Calculations on the (110) surface of SrH4N2 (space group I41/amd) (9.6 Å film) with DFT (LDA) (remark: doubtful: it includes the strain energy of another functional's geometry) yield a surface energy of 0.5 J/m2.
With DFT-r2SCAN, we obtain for the (100) facet of TaNO (space group No. 109) (film thickness 7.8 Å) an electron affinity of 4.3 eV.
With DFT-HSE06, we obtain for the (100) surface of NaBeP (space group P4/nmm) (11.2 Å film) a calculated smallest direct gap of 1.978 eV.
Calculations on Tl substituting for In in Ag2InBSe4 (space group I-4) (1 in 4) with DFT-r2SCAN yield a substitution energy of 1.1 eV.
Calculations on Sc<sub>5</sub>CoGa<sub>4</sub> (space group No. 123) with DFT-PBEsol yield a net magnetic moment of 0.1 μB/atom.
With DFT-HSE06, we obtain for a (10-10) film of Hf2Co3Ge (about 9 Å thick (on the ordered crystal's own axes)) a work function of 4.0 eV.
Calculations on CoNi3 (space group P4/mmm) with MEAM (force field) yield a lowest optical phonon at the zone centre (negative if imaginary) of 150.0 cm⁻¹.
With DFT-PBEsol, we obtain for W<sub>4</sub>Ni<sub>9</sub> (space group No. 166) a volume of 12 Å³/atom.
With DFT-PBEsol, we obtain for a neutral interstitial N atom (N<sub>i</sub>) in SrMg<sub>3</sub>Ag<sub>2</sub> (space group No. 191) (36-atom host supercell, chemical potentials taken from the elemental phases) a formation energy of -0.8 eV.
Calculations on Mg<sub>2</sub>RuIn (space group No. 63) with DFT-PBEsol yield a density of states within about 0.4 eV of the Fermi level of 0.553 states/eV per atom.
With DFT-HSE06, we obtain for EuZn<sub>2</sub>Sn<sub>2</sub> (space group No. 129) a density of states within about 0.2 eV of the Fermi level of 0.154 states/eV per atom, a spin polarisation near the Fermi level of 6.19 % and a largest spin moment on one atom of 7.000 μB.
Calculations on a neutral O vacancy defect (Vac<sub>O</sub>) (2-fold site) in KNaTa<sub>2</sub>O<sub>6</sub> (space group No. 38) (40-atom supercell) with DFT-PBEsol (remark: doubtful: the moment doesn't fit the electron count, so bands are partly filled on this k-mesh) yield a net spin moment of the cell of 1.298 μB and a largest spin moment on one atom of 0.059 μB.
With DFT-r2SCAN, we obtain for the (11-20) facet of NiAs-type AlP (space group No. 194) (film thickness 8.9 Å) a density of states within about 0.4 eV of the Fermi level of 0.183 states/eV per atom.
With HISS, we obtain for the (010) surface of YNb2O6 (space group C2/m) (7.6 Å film) (remark: doubtful: it includes the strain energy of another functional's geometry) a surface energy of 0.9 J/m2.
With DFT (LDA), we obtain for a neutral Cs vacancy defect (Vac<sub>Cs</sub>) in Cs<sub>2</sub>InCrI<sub>6</sub> (space group No. 225) (40-atom supercell) (remark: not the ground state; doubtful: the moment doesn't fit the electron count, so bands are partly filled on this k-mesh) a calculated widest gap near the Fermi level of 0.206 eV and a calculated gap between filled and empty levels of 0.000 eV.
With DFT-HSE06, we obtain for Cu4Ge2SSeTe4 (space group Cm, no. 8) (remark: doubtful: it includes the strain energy of another functional's geometry) an energy of mixing from Cu2GeSeTe2 and Cu2GeSTe2 in the Imm2 structure of 1.937 meV/atom.
With DD-PBE0, we obtain for Co substituting for Cu in Cu3NbS3Se (space group R3m) (1 in 12) a calculated widest gap near the Fermi level of 2.407 eV, a calculated gap between filled and empty levels of 2.407 eV, a net spin moment of the cell of 2 μB and a largest spin moment on one atom of 1.897 μB.
With DFT-r2SCAN, we obtain for the (11-20) surface of Li2S (space group P63/mmc) (9.7 Å film) an ionization energy of 5.3 eV.
Calculations on a (110) slab of HfPd<sub>2</sub>Sn (≈9-Å-thick layer) with DFT (LDA) yield a density of states within about 0.2 eV of the Fermi level of 0.615 states/eV per atom.
Calculations on ZrPdIn<sub>2</sub> (space group No. 63) with DFT-PBEsol yield a density of states within about 0.2 eV of the Fermi level of 0.585 states/eV per atom, a shear modulus (Hill average) of 34.75 GPa, a Young's modulus (Hill average) of 94.98 GPa, a Poisson's ratio (Hill average) of 0.366, a longitudinal speed of sound in a polycrystal of 4.291 km/s and a transverse speed of sound in a polycrystal of 1.970 km/s.
With DFT-r2SCAN, we obtain for the (001) facet of GeO<sub>2</sub> (space group No. 12) (film thickness 10.6 Å) an electron affinity of 5.4 eV.
With DFT-HSE06, we obtain for a neutral Pt vacancy defect (Va<sub>Pt</sub>) (next to 4 Pt and 8 V) in V<sub>3</sub>Pt<sub>4</sub>Ni (space group No. 47) (32-atom supercell) a density of states within about 0.4 eV of the Fermi level of 0.673 states/eV per atom.
With DFT-PBEsol, we obtain for a (110) slab of Ni<sub>2</sub>AgSi (roughly 8 angstroms thick, using the ordered phase's crystallographic axes, outermost silver atoms replaced by copper) a density of states within about 0.2 eV of the Fermi level of 0.468 states/eV per atom.
With DFT-r2SCAN, we obtain for Co<sub>9</sub>PdB<sub>4</sub>P<sub>2</sub> (space group No. 67) (middle one of the dopant pairs) a shortest distance between the two Pd atoms of 3.810 Å.
Calculations on a neutral Te vacancy defect (Vac<sub>Te</sub>) (next to 1 Hf and 2 Ti) in a sheet of Hf<sub>2</sub>TiSe<sub>2</sub>Te<sub>4</sub> (27-atom supercell) with DFT-r2SCAN yield a height between the outermost atoms of 3.735 Å, a mean outward shift of the defect site's first shell of neighbours of 0.365 Å and a largest shift of a host atom of 0.406 Å.
With DFT-r2SCAN, we obtain for Rb<sub>2</sub>WClI<sub>4</sub>Br (space group No. 107) (remark: doubtful: the cell and its end members may not have kept one structure) an energy of mixing from Rb2WClBr5 and Rb2WClI5 in the I4mm structure of -7.533 meV/atom.
With r2SCAN+SOC, we obtain for Cd substituting for Ga (Cd<sub>Ga</sub>) in Ba<sub>2</sub>Pt<sub>5</sub>Ga<sub>4</sub> (space group No. 69) (substitution level 1/12) a density of states within about 0.4 eV of the Fermi level of 0.362 states/eV per atom.
With r2SCAN+rVV10, we obtain for the (010) facet of LiFeAl<sub>2</sub>O<sub>6</sub> (space group No. 12) (film thickness 8.4 Å) (remark: not the ground state) a largest spin moment on one atom of 2.528 μB.
With optB88-vdW, we obtain for the (100) surface of ZrTaSi (space group P4/nmm) (5.7 Å film) a calculated band gap of 0.0 eV.
Calculations on the (100) facet of Cs<sub>2</sub>MnF<sub>2</sub>Cl<sub>4</sub> (space group No. 139) (film thickness 6.9 Å) with DFT-HSE06 yield a net magnetic moment of 0.3 μB/atom.
Calculations on a neutral Co vacancy defect (Vac<sub>Co</sub>) in Sc<sub>2</sub>IrCo (space group No. 225) (32-atom host supercell, chemical potentials taken from the elemental phases) with DFT-PBEsol yield a formation energy of 0.8 eV.
Calculations on a neutral Al vacancy defect (Vac<sub>Al</sub>) in CrVO4-type AlPO<sub>4</sub> (48-atom host supercell, chemical potentials taken from the elemental phases) with DFT (LDA) (remark: doubtful: it includes the strain energy of another functional's geometry) yield a formation energy of 12.5 eV.